Simulation summary

hexagonal lanthanum(III) oxide, Bi substitutional on La (Bi_La), charge -2, atom: Bi with 4 O at 2.34 to 2.48 Å, part of the defect by HSE06 ΔSCF on r²SCAN geometries (remark: such values missed their lab check, which had only other elements; metastable, as the same atoms form a lower defect; the frozen core may make Bi's shifts too large) → Bi 4f XPS chemical shift vs. Bi on the La site (q = 0) -1.79 eV
diamond cubic elemental silicon, Bi–Te defect pair (Bi_Si–Te_Si), charge +1, atom: Bi with 3 Si at 2.63 Å and 1 Te at 3.23 Å, part of the defect by r²SCAN ΔSCF (remark: such values missed their lab check, which had only other elements; one k-point can split like atoms by about 0.3 eV; the frozen core may make Bi's shifts too large) → Bi 4f XPS chemical shift vs. Bi on the Si site (q = +1) -0.74 eV, initial-state term of ΔEB(Bi 4f) (reference: Bi on the Si site, defect charge +1) -0.71 eV, final-state component of the Bi 4f CLS (vs. Bi_Si with q = +1) -0.03 eV